First-principles data

| Compound | Symmetry | System | Theory | Remark | Result |
|---|---|---|---|---|---|
| diffusion of the Mo self-interstitial along the coincidence interface of tetragonal MoSi2(110) with N-terminated wurtzite AlN(000-1) | - | commensurate 4:9 interface supercell, rotated 0.1°, AlN strained -2.8%/-3.1% | GGA-PBEsol | the same calculation in r2SCAN missed its lab check; an idealized interface; the defect's lowest form includes an antisite, and might come apart | diffusion barrier along [-111] 2.00 eV; in-plane migration barrier perpendicular to [-111] 2.00 eV; lowest-direction migration energy relative to bulk 0.77 eV; migration barrier in the easiest direction minus the bulk's, plus the segregation energy -6.09 eV |
| hafnium diboride | P6/mmm, no. 191 | Ti interstitial migration | optB86b-vdW on r2SCAN geometries | not checked against measurements | in-plane migration barrier, (001) plane 0.82 eV; Em (3D) 0.85 eV; energy cost of the true interstitial over the most stable form, where it replaces a host atom on its site 0.17 eV; migration barrier for purely interstitial diffusion, without occupying a host lattice site 0.64 eV |
| ditantalum carbide | P-3m1, no. 164 | vacancy-mediated Os diffusion, substitutional on the Ta site, paired with V_Ta | r²SCAN | not checked against measurements; activation energies built on it missed their lab check | in-plane migration barrier, (001) plane 3.42 eV; upper bound on the 3D migration barrier 3.93 eV; highest saddle-point energy for solute jumps, relative to the most stable solute–vacancy pair 3.42 eV |
| Si2N2O | Cmc21 | W migration by the interstitial mechanism, path: the lowest for long-range travel along one line, charge +2 | r²SCAN | a change of spin could lower the barrier; not checked against measurements | diffusion barrier 0.97 eV; pressure derivative of the migration barrier, dE_m/dP 4.1 Å^3 |
| diffusion of the interstitial B along the Σ3 (112)[1-10] symmetric tilt grain boundary in L12 Al3Sc | - | - | r²SCAN | not checked against measurements | diffusion barrier along [1-10] 1.40 eV |
| diffusion of the Si self-interstitial along the coincidence interface of C54 TiSi2(001) with N-terminated wurtzite AlN(000-1) | - | 0.1° twist, 4:9 matching of 2D unit cells, 2.5% and 1.9% strain on the AlN side, axes a, b, c in order of increasing length | RPBE | the same calculation in r2SCAN missed its lab check; an idealized interface | diffusion barrier along [110] 1.46 eV; in-plane migration barrier perpendicular to [110] 1.46 eV; lowest-direction migration energy relative to bulk 1.38 eV; migration barrier in the easiest direction minus the bulk's, plus the segregation energy -1.41 eV |
| OsAl | Pm-3m, no. 221 | vacancy-mediated Y diffusion, substitutional on the Al site, paired with V_Al | RPBE on r2SCAN geometries | not checked against measurements; an upper bound; activation energies built on it missed their lab check | Em (3D) 4.01 eV; highest saddle-point energy for solute jumps, relative to the most stable solute–vacancy pair 3.01 eV |
| Ta2AlC | P63/mmc, no. 194 | vacancy-mediated Sn diffusion, substitutional on the Al site, paired with V_Al | r²SCAN | not checked against measurements; activation energies built on it missed their lab check | in-plane migration barrier, (001) plane 0.66 eV; highest saddle-point energy for solute jumps, relative to the most stable solute–vacancy pair 0.54 eV |
| diffusion of the pair of substitutional Sn and a vacancy on Al sites in bulk CsCl-type IrAl | - | - | r²SCAN | not checked against measurements | migration barrier Em 2.53 eV |
| tantalum diboride | P6/mmm, no. 191 | vacancy-mediated Ti diffusion, substitutional on the Ta site, paired with V_Ta | optB86b-vdW on r2SCAN geometries | not checked against measurements; activation energies built on it missed their lab check | in-plane migration barrier, (001) plane 6.20 eV; upper bound on the 3D migration barrier 8.37 eV; highest saddle-point energy for solute jumps, relative to the most stable solute–vacancy pair 5.17 eV |
| niobium disilicide | P6222, no. 180 | vacancy-mediated Al diffusion, substitutional on the Si site, paired with V_Si | RPBE on r2SCAN geometries | not checked against measurements; activation energies built on it missed their lab check | diffusion barrier along [001] 0.76 eV; upper bound on the 3D migration barrier 0.91 eV; highest saddle-point energy for solute jumps, relative to the most stable solute–vacancy pair 0.72 eV |
| Ta2N | P-31m | Ir migration by the vacancy mechanism, on Ta's site, paired with a vacancy of Ta | r²SCAN | not checked against measurements; activation energies built on it missed their lab check | in-plane migration barrier, (001) plane 3.14 eV; upper bound on the 3D migration barrier 3.22 eV; highest saddle-point energy for solute jumps, relative to the most stable solute–vacancy pair 1.91 eV |
| rock salt zirconium(III) nitride | - | migration of the Sn_Zr–V_Zr pair, path: the lowest for long-range travel | RPBE | not checked against measurements | diffusion barrier 3.50 eV |
| tungsten mononitride | Pm-3m, no. 221 | Mg interstitial migration | optB86b-vdW on r2SCAN geometries | not checked against measurements; a structure wasn't relaxed in its final electronic state | Em (3D) 7.50 eV; highest saddle-point energy along the Mg diffusion path relative to bulk Mg 6.27 eV |
| Ni2Al3 | P-3m1 | Na migration by the vacancy mechanism, on Al's site, paired with a vacancy of Al | RPBE on r2SCAN geometries | not checked against measurements; an upper bound; activation energies built on it missed their lab check | in-plane migration barrier, (001) plane 1.97 eV; upper bound on the 3D migration barrier 2.24 eV; highest saddle-point energy for solute jumps, relative to the most stable solute–vacancy pair 1.60 eV |
| rhodium aluminide | Pm-3m, no. 221 | vacancy-mediated Pd diffusion, substitutional on the Al site, paired with V_Al | r²SCAN | not checked against measurements; an upper bound; activation energies built on it missed their lab check | Em (3D) 3.13 eV; highest saddle-point energy for solute jumps, relative to the most stable solute–vacancy pair 1.84 eV |
| BN | F-43m | Y migration by the vacancy mechanism, path: the lowest for long-range travel, on B's site, paired with a vacancy of B, charge -3 | HSE | not checked against measurements | diffusion barrier 4.86 eV; pressure derivative of the migration barrier, dE_m/dP 0.8 Å^3; strain derivative of the migration barrier for biaxial strain in the (001) plane (tensile positive), minimum over orientations -156 meV/%; rate of change of the diffusion barrier with equibiaxial tensile strain in the (001) plane, highest value over orientations 209 meV/%; min. dE_m/dε over orientations (uniaxial stress ∥ [110], tensile ε > 0) -230 meV/%; maximum strain derivative of the migration barrier over orientations, uniaxial stress along [110] (tensile strain positive) 234 meV/% |
| diffusion of the Ti vacancy along the Σ5 (001) twist grain boundary in rock-salt TiN | - | - | RPBE | not checked against measurements | diffusion barrier along [310] 1.89 eV; diffusion barrier along [-130] 1.89 eV; lowest-direction migration energy relative to bulk -1.64 eV; migration barrier in the easiest direction minus the bulk's, plus the segregation energy -2.51 eV |
| ruthenium monosilicide | Pm-3m, no. 221 | vacancy-mediated Pt diffusion, substitutional on the Ru site, paired with V_Ru | optB86b-vdW on r2SCAN geometries | not checked against measurements; an upper bound; activation energies built on it missed their lab check | Em (3D) 3.79 eV; highest saddle-point energy for solute jumps, relative to the most stable solute–vacancy pair 2.70 eV |
| Ta4N3 | I4/mmm, no. 139 | Sn interstitial migration, rock-salt (B1) derivative with ordered vacancies | RPBE on r2SCAN geometries | not checked against measurements; a lower path may be missing | in-plane migration barrier, (001) plane 3.49 eV; upper bound on the 3D migration barrier 4.79 eV; highest saddle-point energy along the Sn diffusion path relative to bulk Sn 11.81 eV |
| zirconium boride | P6/mmm, no. 191 | vacancy-mediated Pd diffusion, substitutional on the Zr site, paired with V_Zr | r²SCAN | not checked against measurements; activation energies built on it missed their lab check | in-plane migration barrier, (001) plane 4.35 eV; upper bound on the 3D migration barrier 7.88 eV; highest saddle-point energy for solute jumps, relative to the most stable solute–vacancy pair 1.08 eV |
| molybdenum monophosphide | P-6m2, no. 187 | Be interstitial migration | optB86b-vdW on r2SCAN geometries | not checked against measurements | diffusion barrier along [001] 1.89 eV; upper bound on the 3D migration barrier 3.40 eV; highest saddle-point energy along the Be diffusion path relative to bulk Be 3.16 eV |
| zirconium(IV) carbide | Fm-3m, no. 225 | vacancy-mediated Os diffusion, substitutional on the Zr site, paired with V_Zr | PBEsol on r2SCAN geometries | not checked against measurements; a lower path may be missing; activation energies built on it missed their lab check | Em (3D) 5.78 eV; highest saddle-point energy for solute jumps, relative to the most stable solute–vacancy pair 5.50 eV |
| AuAl2 | Fm-3m | Si migration by the vacancy mechanism, on Al's site, paired with a vacancy of Al | PBEsol on r2SCAN geometries | not checked against measurements; activation energies built on it missed their lab check | Em (3D) 1.18 eV; highest saddle-point energy for solute jumps, relative to the most stable solute–vacancy pair 1.18 eV |